Computed values

* orthorhombic Ag2LaSrSi2 (space group #51), on the lattice of SrLaZn2Si2: PBEsol density of states within about 0.4 eV of the Fermi level 0.496 states/eV per atom
* rhombohedral Ti2W3Ta2 (space group #166): HISS density of states within about 0.2 eV of the Fermi level 0.845 states/eV per atom
* monoclinic FeAgI4 (space group #5): PET-OMat-S (machine-learned potential) volume 43.3 Å³ per atom
* monoclinic Sb7O5F11 (space group #5): PBEsol (remark: doubtful) mean electron effective mass 1.22 electron masses
* Cs2LiCoI6 (space group P-3m1): BEEF-vdW formation energy -1.11 eV per atom
* monoclinic C2H5F6N2Bi (space group #14): LDA theoretical band gap 2.21 eV
* γ′-Co3Ti: PBEsol (remark: doubtful) net magnetic moment 0.58 μB per atom
* orthorhombic AlAg2Ba (space group #63): PBEsol volume 25.0 Å³ per atom
* rhombohedral Na2CsP (space group #160): SevenNet-0 (machine-learned potential) (remark: without LO-TO splitting) highest zone-center phonon frequency 226 cm⁻¹
* orthorhombic Au4Pd3Mn (space group #71): BEEF-vdW density of states within about 0.2 eV of the Fermi level 0.357 states/eV per atom, spin polarisation near the Fermi level -27.92 %, largest spin moment on one atom 4.077 μB
* monoclinic In2Ag6Au3 (space group #12): MACE-MPA-0 (machine-learned potential) volume 18.7 Å³ per atom
* hexagonal SnSiMn6Ge4 (space group #191): MACE-MPA-0 (machine-learned potential) shear modulus (Hill average) 61.32 GPa, Young's modulus (Hill average) 151.7 GPa, elastic constant C11 189.5 GPa, elastic constant C12 68.83 GPa, elastic constant C13 35.58 GPa, elastic constant C33 208.1 GPa
* Hf5C4As (space group Immm): HSE06 volume 13.9 Å³ per atom
* orthorhombic Cu4Pd4La3 (space group #71): HSE06 volume 19.9 Å³ per atom
* TaAu (space group P4/mmm): r2SCAN density 18.12 g/cm³, mean distance to the nearest neighbour 2.896 Å, lattice constant a 2.896 Å, lattice constant c 4.129 Å, mean distance from the Au site to its 12 nearest neighbours 2.904 Å
* rhombohedral AlMnSc2O6 (space group #146): HSE06 largest spin moment on one atom 3.880 μB
* cubic Cr3Ge (space group #225), +1% biaxial strain in the (111) plane, other dimensions held: PBEsol orbital moment of the most magnetic element 0.001 μB, energy relative to the unstrained cell 2.588 meV/atom, mean in-plane stress, positive in tension 3.760 GPa
* monoclinic GaCsSe3 (space group #9), +1.5% shear strain between [100] and [010]: PBEsol mean electron effective mass 0.75 electron masses
* trigonal CsGeBiCl6 (space group #149): HSE06 formation energy -1.23 eV per atom
* orthorhombic Pb2GeO4 (lead orthogermanate) (space group #26): MACE-MPA-0 (machine-learned potential) (remark: doubtful: it relaxed to a cell whose proportions differ from the given one's by over 8%) volume 18.5 Å³ per atom
* trigonal OsNb2 (space group #164): MACE-MPA-0 (machine-learned potential) lowest optical phonon at the zone centre (negative if imaginary) 147.3 cm⁻¹
* NbRu3 (space group I4/mmm): r2SCAN+rVV10 volume 14.5 Å³ per atom
* orthorhombic AlCuCo (space group #74): LDA density of states within about 0.2 eV of the Fermi level 0.700 states/eV per atom, spin polarisation near the Fermi level -43.57 %, largest spin moment on one atom 0.850 μB
* rhombohedral TiNiLa2O6 (space group #148): CHGNet 0.3.0 (machine-learned potential) (remark: not the ground state) shear modulus (Hill average) 55.15 GPa, Young's modulus (Hill average) 147.7 GPa, elastic constant C11 241.7 GPa, elastic constant C12 130.1 GPa, elastic constant C13 107.7 GPa, elastic constant C33 212.3 GPa
* cubic ZnPdHf2 (space group #225): PBEsol bulk modulus 145 GPa
* orthorhombic NiCoFe2Mn (space group #42), -1% uniaxial strain along [010]: PBEsol+DMFT largest lasting moment of a d shell in the paramagnet 1.705 μB, largest instantaneous moment of a d shell 2.415 μB
* tetragonal CoIr9Ru2 (space group #123): LDA (VWN) (remark: doubtful) net magnetic moment 0.02 μB per atom
* cubic N (nitrogen) (space group #205): vdW-DF3-opt2 volume 20.2 Å³ per atom
* W2MoCo3 (space group Pmm2), -2.4% biaxial strain in the (010) plane: HSE06 energy relative to the unstrained cell 17.12 meV/atom, mean in-plane stress, positive in tension -8.864 GPa
* cubic HgPb3Te4 (space group #215): LAK (remark: doubtful: it includes the strain energy of another functional's geometry) formation energy -0.22 eV per atom
* monoclinic C18H8N4Te2 (space group #12), -1% biaxial strain in the (001) plane: rVV10 volume 10.8 Å³ per atom
* monoclinic MnCu2SiS3Se (space group #8), on the lattice of Cu2CdSiS3Se: HSE06 largest spin moment on one atom 4.493 μB